Calculated properties

DFT (PBEsol) predicts that the band of the O-H stretch of OH bonded to Si (mixed with the O-H stretch of OH bonded to B and Hf; 2 modes per cell) at the reacting site after the step B-O-H* + HfCl4 → B-O-HfCl3* + HCl (earlier: BCl3 binds at O-H and loses Cl as HCl, then H2O replaces the grafted group's Cl with OH, releasing HCl (twice)) on α-cristobalite SiO2(101) surface with 4.9 single silanol groups per nm² (cell area 1.6 nm²) (remark: not checked against measurements; the product may have lower forms) has an absolute IR intensity A per cell (E-field perpendicular to the surface) of 18 km/mol.

r2SCAN+rVV10 predicts that the band of the skeletal bend at Mo bonded to Cl, two O and S (one mode per cell) at the reacting site after the step S-H* + MoO2Cl2 → S-MoO2Cl* + HCl on Ge(100)-(2×1), with one SH and one H on each dimer, and every SH on the same side of the row (1.3 nm² cell) (remark: not checked against measurements; the product may have lower forms) has an absolute IR intensity A per cell (E-field perpendicular to the surface) of 0.6 km/mol.

r2SCAN+rVV10 predicts that the band of the antisymmetric N-H stretch of weakly hydrogen-bonded NH2 bonded to Si (2 modes per cell) at the reacting site after the step N-MoF5* + NH3 → N-MoF4(NH2)* + HF (earlier: MoF6 binds at N-H and loses F as HF; one surface proton had also moved) on (0001) surface of β-Si3N4 bearing 6.0 NH2 and 6.0 NH per square nanometer (cell area 1.5 nm²) (remark: not checked against measurements; the product may have lower forms) has an absolute IR intensity A per cell (E-field perpendicular to the surface) of 8.7 km/mol.

r2SCAN+rVV10 gives the band of the bend of OH bonded to two Zn (mixed with the Mo-O stretch of O bonded to Ga and Mo; one mode per cell) at the reacting site before the step O-H* + O-MoO2Cl* → (O)2MoO2* + HCl (earlier: MoO2Cl2 binds at O-H and loses Cl as HCl) on amorphous InGaZnO4 with 6.9 OH/nm² (cell area 1.2 nm²) (remark: not checked against measurements; one small patch, and a learned potential made the glass) an absolute IR intensity A per cell (E-field perpendicular to the surface) of 0.0 km/mol.

r2SCAN+rVV10 gives the band of the symmetric Si-C stretch of CH3 bonded to Si (one mode per cell) at the reacting site after the step N-H* + SiMe3(NMe2) → N-SiMe3* + HNMe2 on Si(100)-(2×1), with one NH2 and one H on each dimer, and every NH2 on the same side of the row (1.2 nm² cell) (remark: not checked against measurements; the product may have lower forms) an absolute IR intensity A per cell (E-field perpendicular to the surface) of 6.7 km/mol.

DFT (PBEsol) predicts that the band of the Al-O stretch of OH bonded to two Al (one mode per cell) at the reacting site after the step O-H* + RuCp2 → O-Ru(C5H5)* + CpH on OH-terminated α-Al2O3(0001) with 15.3 bridging OH nm⁻² (cell area 1.4 nm²) (remark: not checked against measurements; the product may have lower forms; less sure, as it couples to atoms that were held; rough, from few k-points) has an infrared intensity per cell, sum of the two in-plane polarizations of 150 km/mol.

rev-vdW-DF2 gives the band of the Zn-C stretch of CH2 bonded to C and Zn (one mode per cell) at the reacting site after the step ZnEt2 → ZnEt* + Et* on Ru(0001), with a quarter layer of O in hcp hollows (2×2) (1.0 nm² cell) (remark: not checked against measurements; the product may have lower forms) an absolute IR intensity A per cell (E-field perpendicular to the surface) of 4.2 km/mol.

r2SCAN+rVV10 predicts that the band of the skeletal bend at C bonded to three C and Pt (mixed with the skeletal bend at CH bonded to two C, Ir and Pt; Ir-C stretch of CH2 bonded to C and Ir; the 2nd highest in wavenumber of 3 such; one mode per cell) at the reacting site after the step Pt(MeCp)Me3 → C9H15Pt* + H* (Pt(MeCp)Me3 dissociates at a C-H bond of the ring's methyl) on adsorbate-free Ir(111) (cell area 1.0 nm²) (remark: not checked against measurements; the product may have lower forms) has an absolute IR intensity A per cell (E-field perpendicular to the surface) of 4.2 km/mol.